Simulation summary

Task: estimate the HSE06 ΔSCF on r²SCAN+rVV10 geometries result for a C atom (in C4H10AlO; bonded to 3 H and C; one of 2 alike) of the adsorbed product of the step AlMe2(OiPr) → AlMe(OiPr)* + Me* on bare (0001) β-Si3N4 (surface concentration Γ = 0.67 nm⁻²) (remark: not checked against measurements; the surface is metastable, as it has a lower form; the product may have lower forms).
Answer: core-level C 1s binding-energy shift (relative to C bonded to 3 H and C in gaseous AlMe2(OiPr)) 0.32 eV

Task: estimate the r²SCAN ΔSCF on r²SCAN+rVV10 geometries result for a C atom (bonded to 2 H and 2 C; one of 2 alike) of intact adsorbed Ru(EtCp)2 on clean Rh(111) (surface concentration Γ = 1.01 nm⁻²) (remark: not checked against measurements; partly dissociated, with a bond stretched by over 18%).
Answer: core-level C 1s binding-energy shift (relative to C bonded to 2 H and 2 C in gaseous Ru(EtCp)2, after adding the adsorbate-free surface's work function) -0.47 eV, initial-state part of the C 1s shift (relative to C bonded to 2 H and 2 C in gaseous Ru(EtCp)2, after adding the adsorbate-free surface's work function) 1.56 eV and final-state (screening) part of the C 1s shift (relative to C bonded to 2 H and 2 C in gaseous Ru(EtCp)2, after adding the adsorbate-free surface's work function) -2.03 eV

Q: What does r²SCAN ΔSCF on r²SCAN+rVV10 geometries give for a C atom (in C8H20HfN2; bonded to 2 H, N and C; C-N 1.45 Å, C-C 1.53 Å) of the adsorbed product of the step O-Hf(NEt2)3* + H → O-Hf(NEt2)2* + HNEt2 (earlier: Hf(NEt2)4 binds at O-H and loses NEt2 as HNEt2) on α-cristobalite SiO2(101) with 4.9 single silanols per nm² (coverage 0.61 per nm²) (remark: not checked against measurements; the product may have lower forms)?
A: The core-level C 1s binding-energy shift (relative to C bonded to 2 H, N and C in gaseous Hf(NEt2)4, a mean over 8 such atoms) is 0.35 eV, the initial-state part of the C 1s shift (relative to C bonded to 2 H, N and C in gaseous Hf(NEt2)4, a mean over 8 such atoms) is 0.92 eV and the final-state (screening) part of the C 1s shift (relative to C bonded to 2 H, N and C in gaseous Hf(NEt2)4, a mean over 8 such atoms) is -0.57 eV.

Task: estimate the r²SCAN ΔSCF on r²SCAN+rVV10 geometries result for a C atom (bonded to 3 H and O) of intact adsorbed OCH3 on clean Cu(111) (surface concentration Γ = 1.14 nm⁻²) (remark: not checked against measurements).
Answer: core-level C 1s binding-energy shift (relative to C bonded to 4 H in gaseous CH4, after adding the adsorbate-free surface's work function) -0.17 eV, initial-state part of the C 1s shift (relative to C bonded to 4 H in gaseous CH4, after adding the adsorbate-free surface's work function) 2.50 eV and final-state (screening) part of the C 1s shift (relative to C bonded to 4 H in gaseous CH4, after adding the adsorbate-free surface's work function) -2.67 eV

Task: estimate the PBEsol ΔSCF on r²SCAN geometries result for a C atom (bonded to 6 Ti at 2.02 to 2.15 Å; 3.0 Å from the defect's centre; 2.1 Å into the electrode from the electrode's other outer plane) at interstitial F (4.1 Å into the electrode from the electrode's outer plane) in a stack of m-HfO2(001) between two Ti3AlC(001) contacts (remark: atoms' shifts narrowly missed their lab check; one small model of the interface; the stack's own moments are left out).
Answer: core-level C 1s binding-energy shift (relative to the same atom without the defect) 0.07 eV, initial-state part of the C 1s shift (relative to the same atom without the defect) 0.07 eV and final-state (screening) part of the C 1s shift (relative to the same atom without the defect) 0.00 eV

Task: estimate the HSE06 ΔSCF on r²SCAN+rVV10 geometries result for a C atom (bonded to H and 2 C; one of 2 alike) of intact adsorbed thiophene on clean m-HfO2(-111) (surface concentration Γ = 0.76 nm⁻²) (remark: not checked against measurements).
Answer: core-level C 1s binding-energy shift (relative to C bonded to H and 2 C in gaseous thiophene) -0.13 eV

Task: estimate the HSE06 ΔSCF on r²SCAN+rVV10 geometries result for a C atom (in C4H10AlO; bonded to H, O and 2 C) of reacted AlMe2(OiPr) (split into C4H10AlO (on Al and N) and CH3 (on Al)) on bare AlN(10-10) (coverage 0.59 per nm²) (remark: not checked against measurements; other products may be lower).
Answer: core-level C 1s binding-energy shift (relative to C bonded to H, O and 2 C in gaseous AlMe2(OiPr)) -0.22 eV

Q: What does HSE06 ΔSCF give for a C atom (bonded to 3 Si at 1.78 to 1.79 Å; 1.9 Å from the defect's centre; 6.4 Å into the 4H-SiC from the interface at the Si face (0001) of 4H-SiC) at a Si vacancy (charge -2; 5.8 Å into the 4H-SiC from the interface at the Si face (0001) of 4H-SiC) in a stack of SiO2 on the basal planes of 4H-SiC (remark: atoms' shifts narrowly missed their lab check; one small model of the interface)?
A: The core-level C 1s binding-energy shift (relative to the same atom without the defect) is -2.66 eV.

Task: estimate the r²SCAN ΔSCF on r²SCAN+rVV10 geometries result for a C atom (in a molecule with no bond to the surface; bonded to 2 H, O and C) of intact adsorbed SiMe3(OEt) on Si(100)-(2×1) slab with one OH at the same end of every dimer in a row and one H at the opposite end (surface concentration Γ = 0.85 nm⁻²) (remark: not checked against measurements; the surface is metastable, as it has a lower form).
Answer: core-level C 1s binding-energy shift (relative to C bonded to 2 H, O and C in gaseous SiMe3(OEt)) -0.24 eV, initial-state part of the C 1s shift (relative to C bonded to 2 H, O and C in gaseous SiMe3(OEt)) 0.99 eV and final-state (screening) part of the C 1s shift (relative to C bonded to 2 H, O and C in gaseous SiMe3(OEt)) -1.23 eV

Q: What does RPBE ΔSCF on r²SCAN+rVV10 geometries give for a C atom (bonded to 2 H and 2 C; one of 2 alike) of intact adsorbed BuPO3H2 on bare Ru(0001) (coverage 0.63 per nm²) (remark: not checked against measurements)?
A: The core-level C 1s binding-energy shift (relative to C bonded to 2 H and 2 C in gaseous BuPO3H2, a mean over 2 such atoms, after adding the adsorbate-free surface's work function) is -1.32 eV.

Task: estimate the PBEsol ΔSCF on r²SCAN+rVV10 geometries result for a C atom (bonded to 2 H, N and C; one of 3 alike) of intact adsorbed Hf(NEtMe)4 on bare W(110) (coverage 0.67 per nm²) (remark: not checked against measurements).
Answer: core-level C 1s binding-energy shift (relative to C bonded to 2 H, N and C in gaseous Hf(NEtMe)4, after adding the adsorbate-free surface's work function) -0.34 eV

Q: What does HSE06 ΔSCF on r²SCAN+rVV10 geometries give for a C atom (in a molecule with no bond to the surface; bonded to H, 2 C and Ru; one of 10 alike) of intact adsorbed RuCp2 on amorphous Al2O3 with 7.2 OH per nm² (coverage 0.90 per nm²) (remark: not checked against measurements; one small patch, and a learned potential made the glass; the surface is metastable, as it has a lower form)?
A: The core-level C 1s binding-energy shift (relative to C bonded to H, 2 C and Ru in gaseous RuCp2) is -0.68 eV.

Task: estimate the PBEsol ΔSCF on r²SCAN+rVV10 geometries result for a C atom (bonded to H, C and N; one of 2 alike) of intact adsorbed 1,3-dimethylimidazol-2-ylidene on clean Co(0001) (surface concentration Γ = 1.19 nm⁻²) (remark: not checked against measurements; the hole is probably overscreened in this small cell; a charge-transfer final state, so the main line may lie higher).
Answer: core-level C 1s binding-energy shift (relative to C bonded to H, C and N in gaseous IMe, after adding the adsorbate-free surface's work function) 0.04 eV

Q: What does PBEsol ΔSCF on r²SCAN+rVV10 geometries give for a C atom (in C4H10GaO; bonded to 2 H, C and Ga) of the adsorbed product of the step O-GaEt2* + N2O → O-GaEt(OEt)* + N2 (earlier: GaEt3 binds at O-H and loses Et as C2H6) on OH-covered β-Ga2O3(010) (terminal hydroxyl density 5.8 nm⁻², bridging hydroxyl density 5.8 nm⁻²) (surface concentration Γ = 0.73 nm⁻²) (remark: not checked against measurements; the product may have lower forms)?
A: The core-level C 1s binding-energy shift (relative to C bonded to 2 H, C and Ga in gaseous GaEt3) is 0.10 eV.

Task: estimate the HSE06 ΔSCF on r²SCAN+rVV10 geometries result for a C atom (in C12H21O2Ti; bonded to 3 C and Ti; one of 5 alike) of the adsorbed product of the step O-H* + Ti(C5Me5)(OMe)3 → O-Ti(C5Me5)(OMe)2* + MeOH on (001)-oriented anatase TiO2 after surface hydroxylation (4.7 × 10¹⁴ terminal OH groups/cm²) (surface concentration Γ = 0.78 nm⁻²) (remark: not checked against measurements; the real surface's full reconstruction is left out; the product may have lower forms).
Answer: core-level C 1s binding-energy shift (relative to C bonded to 3 C and Ti in gaseous Ti(C5Me5)(OMe)3) 0.24 eV

Q: What does all-electron r²SCAN ΔSCF on r²SCAN+rVV10 geometries give for a C atom (bonded to 2 O) of gaseous carbon dioxide (CO2) (gas phase, single molecule)?
A: The core-level C 1s binding-energy shift (relative to C bonded to 4 H in gaseous CH4) is 6.70 eV.

Task: estimate the HSE06 ΔSCF on r²SCAN+rVV10 geometries result for a C atom (in C6H19N3OTa; bonded to 3 H and N; one of 6 alike) of the adsorbed product of the step O-Ta(NMe2)4* + H2O → O-Ta(NMe2)3(OH)* + HNMe2 (earlier: Ta(NMe2)5 binds at O-H and loses NMe2 as HNMe2) on amorphous Ta2O5 bearing 4.7 OH groups per square nanometer (surface concentration Γ = 0.79 nm⁻²) (remark: not checked against measurements; one small patch, and a learned potential made the glass; the surface is metastable, as it has a lower form; the product may have lower forms).
Answer: core-level C 1s binding-energy shift (relative to C bonded to 3 H and N in gaseous Ta(NMe2)5) -0.36 eV

Task: estimate the PBEsol ΔSCF on r²SCAN+rVV10 geometries result for a C atom (bonded to 3 H and C) of intact adsorbed EtOH on bare zinc-blende ZnS(110) (coverage 0.82 per nm²) (remark: not checked against measurements).
Answer: core-level C 1s binding-energy shift (relative to C bonded to 3 H and C in gaseous EtOH) -0.17 eV

Task: estimate the r²SCAN ΔSCF result for the C_P-Si_In complex in indium phosphide (charge 0, atom: C with 1 Si at 1.87 Å and 3 In at 2.30 Å, part of the defect) (remark: such values missed their lab check; one k-point can split like atoms by about 0.3 eV).
Answer: core-level C 1s binding-energy shift (relative to C on P's site at charge -1) 0.65 eV, initial-state part of the C 1s shift (relative to C on P's site at charge -1) 0.52 eV and final-state (screening) part of the C 1s shift (relative to C on P's site at charge -1) 0.13 eV

Q: What does r²SCAN ΔSCF on r²SCAN+rVV10 geometries give for a C atom (in C3CoO3; bonded to O and Co, and to Si and Ti of the surface) of reacted Co(CO)3(NO) (split into C3CoO3 (on Si and Ti), N (on Si and Ti) and O (on Si and Ti)) on clean C54-TiSi2(001) (surface concentration Γ = 0.64 nm⁻²) (remark: not checked against measurements; the thin slab distorts; the surface is metastable, as it has a lower form; other products may be lower)?
A: The core-level C 1s binding-energy shift (relative to C bonded to O and Co in gaseous Co(CO)3(NO), after adding the adsorbate-free surface's work function) is -4.61 eV, the initial-state part of the C 1s shift (relative to C bonded to O and Co in gaseous Co(CO)3(NO), after adding the adsorbate-free surface's work function) is -0.76 eV and the final-state (screening) part of the C 1s shift (relative to C bonded to O and Co in gaseous Co(CO)3(NO), after adding the adsorbate-free surface's work function) is -3.85 eV.

Task: estimate the r²SCAN ΔSCF on r²SCAN+rVV10 geometries result for a C atom (in C3H9Si; bonded to 3 H and Si; one of 3 alike) of the adsorbed product of the step SiHMe3 → SiMe3* + H* on bare Al(111) (coverage 0.91 per nm²) (remark: not checked against measurements; the product may have lower forms).
Answer: core-level C 1s binding-energy shift (relative to C bonded to 3 H and Si in gaseous SiHMe3, after adding the adsorbate-free surface's work function) -1.86 eV, initial-state part of the C 1s shift (relative to C bonded to 3 H and Si in gaseous SiHMe3, after adding the adsorbate-free surface's work function) 0.16 eV and final-state (screening) part of the C 1s shift (relative to C bonded to 3 H and Si in gaseous SiHMe3, after adding the adsorbate-free surface's work function) -2.02 eV

Task: estimate the r²SCAN ΔSCF on r²SCAN+rVV10 geometries result for a C atom (in C4F5; bonded to 2 F and C) of reacted hexafluorobutadiene (split into C4F5 (on Mg and O) and F (on Mg)) on pristine MgO (100) facet (surface concentration Γ = 0.71 nm⁻²) (remark: not checked against measurements; other products may be lower; less sure, as electrons probably drifted into a level that the hole pulls down).
Answer: core-level C 1s binding-energy shift (relative to C bonded to 2 F and C in gaseous C4F6) -1.67 eV and final-state (screening) part of the C 1s shift (relative to C bonded to 2 F and C in gaseous C4F6) -0.88 eV

Task: estimate the PBEsol ΔSCF on r²SCAN+rVV10 geometries result for a C atom (in C12H10Co2O6; bonded to O, C and 2 Co) of reacted dicobalt hexacarbonyl tert-butylacetylene (rearranged) on clean m-ZrO2(-111) (surface concentration Γ = 0.75 nm⁻²) (remark: not checked against measurements; other products may be lower; less sure, as electrons probably drifted into a level that the hole pulls down).
Answer: core-level C 1s binding-energy shift (relative to C bonded to O and Co in gaseous CCTBA, a mean over 6 such atoms) -1.46 eV

Q: What does r²SCAN ΔSCF on r²SCAN+rVV10 geometries give for a C atom (bonded to 2 H, O and C) of intact adsorbed EtOH on clean Pt(111) (surface concentration Γ = 0.94 nm⁻²) (remark: not checked against measurements)?
A: The core-level C 1s binding-energy shift (relative to C bonded to 2 H, O and C in gaseous EtOH, after adding the adsorbate-free surface's work function) is -0.82 eV, the initial-state part of the C 1s shift (relative to C bonded to 2 H, O and C in gaseous EtOH, after adding the adsorbate-free surface's work function) is 1.57 eV and the final-state (screening) part of the C 1s shift (relative to C bonded to 2 H, O and C in gaseous EtOH, after adding the adsorbate-free surface's work function) is -2.39 eV.

Task: estimate the r²SCAN ΔSCF on r²SCAN+rVV10 geometries result for a C atom (bonded to O and 2 C; one of 2 alike) of intact adsorbed acetylacetone (enol) on bare GaAs(110) (coverage 0.74 per nm²) (remark: not checked against measurements; less sure, as electrons probably drifted into a level that the hole pulls down).
Answer: core-level C 1s binding-energy shift (relative to C bonded to O and 2 C in gaseous Hacac, C-O 1.25 Å, C-C 1.43 to 1.50 Å) -0.98 eV and final-state (screening) part of the C 1s shift (relative to C bonded to O and 2 C in gaseous Hacac, C-O 1.25 Å, C-C 1.43 to 1.50 Å) -2.65 eV